Calculated properties

At the DFT-PBEsol level, the Zr<sub>Sc</sub> defect in Sc<sub>2</sub>SbTe in R-3m, no. 166 (1 in 14) shows a density of states within about 0.4 eV of the Fermi level of 0.522 states/eV per atom.
According to optPBE-vdW, the As<sub>S</sub> defect (site 1 of 7) in Ta<sub>2</sub>Sn<sub>2</sub>S<sub>7</sub>Se in P3m1, no. 156 (1 in 28) has a density of states within about 0.4 eV of the Fermi level of 0.351 states/eV per atom.